First-principles data

Compound	Case	Functional	Result
first transition state in the aqueous cleavage of the Ge-Ge bond of Ge(GeH3)(OH)2-GeH3 (a cluster model of germanium) by water	2 further explicit waters, in pure water, direct path with no adduct; at this point: Ge-O forms, Ge-Ge breaks and H transfer	B3LYP-D4/C-PCM	Ge(central)–Ge(leaving) bond length 3.372 Å; abs(ν_imag) 71 cm^-1; incipient Ge–O bond length 1.840 Å; angle between the forming bond and the leaving-group bond 76 degrees
second intermediate in the aqueous cleavage of the Ge-Ge bond of Ge(GeH3)2(OH)-GeH3 (a cluster model of germanium) by NH2O⁻	3 further explicit waters, etchant at 1 mol/L, associative path; at this point: with the bond broken and a new group on the center	B3LYP-D4/C-PCM	Ge(central)–Ge(leaving) bond length 4.251 Å